Simulation summary

IrCa2H4 [I4/mmm]
functional: PBEsol
volumetric mass density: 5.15 g/cm3
D(EF): 0.31 per eV per atom

InZr3C [Pm-3m]
functional: r2SCAN
volumetric mass density: 6.98 g/cm3
E_hull (compound itself excluded from the hull): 37 meV per atom
cohesive energy: 6.06 eV atom⁻¹
D(EF): 0.45 per eV per atom